Calculated properties

Q: What does DD-r²SCAN give for Na on Hf's site in monoclinic HfO2 (space group P21/c) (net spin 3 μB at charge +2 and 2 μB at charge +1) (remark: the spin is unsure; the same atoms are lower as another defect; such values missed their lab check)?
A: The vertical emission energy for radiative capture of an electron by the defect in charge state +2 is 4.25 eV.

Q: What does HISS give for substitutional lead on the gallium site in wurtzite GaN (space group #186) (net spin 0 μB at charge +1 and 1 μB at charge 0) (remark: such values missed their lab check)?
A: The vertical emission energy for radiative capture of an electron by the defect in charge state +1 is 0.09 eV, the vertical optical transition energy for electron ionization at q = 0 is 1.69 eV, the vertical optical emission energy, defect to valence band, charge 0 before capture is 2.37 eV and the vertical photoionisation energy for hole release from charge state +1 is 3.97 eV.

Task: estimate the HISS result for a substitutional arsenic impurity paired with a substitutional carbon impurity in diamond cubic Si (space group #227) (net spin 1 μB at charge 0 and 0 μB at charge -1) (remark: the pair isn't bound at some charges; such values missed their lab check).
Answer: vertical emission energy for radiative capture of an electron by the defect in charge state 0 0.06 eV, vertical optical transition energy for electron ionization at q = -1 0.40 eV, vertical optical emission energy, defect to valence band, charge -1 before capture 1.02 eV and vertical photoionisation energy for hole release from charge state 0 1.36 eV

Task: estimate the HSE06 result for substitutional boron on the silicon site in quartz (SiO2) (space group #154) (net spin 2 μB at charge +1 and 1 μB at charge 0, in a metastable form at charge +1) (remark: the same atoms are lower as another defect; such energies were too low in their lab check).
Answer: vertical emission energy for radiative capture of an electron by the defect in charge state +1 6.45 eV and vertical photoionisation energy for hole release from charge state +1 1.37 eV

Task: estimate the HSE06 result for a silicon antisite on the nitrogen site paired with a missing nitrogen atom in beta-Si3N4 (on the N site with 3 Si neighbours at a mean 1.73 Å and the N site with 3 Si neighbours at a mean 1.74 Å, net spin 1 μB at charge +1 and 0 μB at charge 0, in a metastable form at charge 0) (remark: such energies were too low in their lab check).
Answer: vertical emission energy for radiative capture of an electron by the defect in charge state +1 2.84 eV, vertical optical transition energy for electron ionization at q = 0 4.68 eV, vertical optical emission energy, defect to valence band, charge 0 before capture 1.09 eV and vertical photoionisation energy for hole release from charge state +1 2.93 eV